First-principles data

| compound | space group | case | theory | mean Si–neighbor distance (3 nearest neighbors) [angstrom] | mean Ge–neighbor distance (3 nearest neighbors) [angstrom] |
|---|---|---|---|---|---|
| monoclinic YSiGe | P2/c, #13 | 2 + 2 superlattice | r²SCAN | 2.408 | 2.505 |